compound & symmetry & method & calculated lowest direct bandgap [eV] \\
\hline
rhombohedral NaMnF$_{3}$ (sodium manganese fluoride) & R3 & DFT-r2SCAN & 2.65 \\